Q: What does r²SCAN give for In4Al3P6Sb (#8) (+4.5% shear strain between [001] and [010])?
A: The theoretical band gap is 1.37 eV.